We ran r2SCAN+rVV10 on a Mo atom (in MoO2; bonded to 2 O, and to 2 Ir of the surface) of the adsorbed product of the step MoO2Cl* → MoO2* + Cl* (earlier: MoO2Cl2 dissociates at its bond to Cl) on pristine iridium (111) substrate (coverage = 0.98/nm2) (remark: the product may have lower forms) and found that its d_min(Mo–O) is 1.69 angstrom, its max. Mo-O bond distance is 1.81 angstrom, its shortest Mo–Ir bond length to the surface is 2.47 angstrom, its Mo-Ir bond length to surface (max) is 2.48 angstrom and its height relative to the topmost heavy atom of the surface before adsorption is 2.1 angstrom.
When one lithium atom on an unsupported 1H-MoTe2 monolayer with a pair of tellurium vacancies stacked directly above one another in the two faces is calculated with HSE06+rVV10 on r2SCAN+rVV10 geometries (remark: not checked against measurements), the activation energy for penetration of the sheet from the site where it lands is 1.39 eV.
We ran PBEsol on Ag on the Ti site adjacent to a vacant Ti site in C54 titanium disilicide [#70] (in the lowest-lying minimum on its diffusion path) (remark: a rival form or path lies close; not checked against measurements) and found that its algebraically smallest eigenvalue of Pij, the elastic dipole tensor (positive if the crystal expands) is -5.4 eV, its intermediate principal elastic dipole component (sign convention: positive = expansive) is 1.2 eV and its largest principal value of the elastic dipole tensor (positive for lattice expansion) is 4.0 eV.
We ran r2SCAN + Landauer transport on P solute at the (10-13)[1-210] STGB in hcp Ru (sitting substitutionally on Ru positions, solute excess counted as 4.5 solute atoms per nm²) (remark: this method missed its lab check on pure metals' clean boundaries; may not be converged) and found that its ΔγGB (specific resistance change from the clean GB) is 0.322 fΩ m², its resistance-area product is 0.641 fΩ m², its electron reflection coefficient R (mean) is 53.0 % and its G/A (Landauer) is 0.8265 ×10¹⁵ S/m².